DFT results

G₀W₀@r²SCAN run on trigonal Ca4Ta2O9 (calcium tantalum oxide) [P-3c1, #165] finished: computed difference between the direct and fundamental G0W0 band gaps without excitonic effects = 0.00 eV
G₀W₀@r²SCAN run on orthorhombic YAlGeO5 [Pbam, #55] finished: computed difference between the direct and fundamental G0W0 band gaps without excitonic effects = 0.00 eV
G₀W₀@r²SCAN run on gamma-C2S finished: computed difference between the direct and fundamental G0W0 band gaps without excitonic effects = 0.14 eV
G₀W₀@r²SCAN run on tetragonal lithium calcium orthosilicate [I-42m, #121] finished: computed difference between the direct and fundamental G0W0 band gaps without excitonic effects = 0.48 eV
G₀W₀@r²SCAN run on orthorhombic GaOF [Pmn2_1, #31] finished: computed difference between the direct and fundamental G0W0 band gaps without excitonic effects = 0.00 eV
G₀W₀@r²SCAN run on rhombohedral Lu3AlO6 (lutetium aluminum oxide) [R-3, #148] finished: computed difference between the direct and fundamental G0W0 band gaps without excitonic effects = 0.18 eV
G₀W₀@r²SCAN run on cubic ordered Ba0.75Sr0.25O [Pm-3m, #221] finished: computed difference between the direct and fundamental G0W0 band gaps without excitonic effects = 0.00 eV
G₀W₀@r²SCAN run on ilmenite-type MgGeO3 [R-3] finished: computed difference between the direct and fundamental G0W0 band gaps without excitonic effects = 0.14 eV
G₀W₀@r²SCAN run on tetragonal TiSnO4 (titanium tin oxide) [P-42_1m, #113] finished: computed difference between the direct and fundamental G0W0 band gaps without excitonic effects = 0.00 eV
G₀W₀@r²SCAN run on post-perovskite CaPtO3 finished: computed difference between the direct and fundamental G0W0 band gaps without excitonic effects = 0.15 eV
G₀W₀@r²SCAN run on monoclinic K2UTeO7 [P2_1/c, #14] finished: computed difference between the direct and fundamental G0W0 band gaps without excitonic effects = 0.08 eV
G₀W₀@r²SCAN run on Hf3SnO8 [P2] finished: computed difference between the direct and fundamental G0W0 band gaps without excitonic effects = 0.13 eV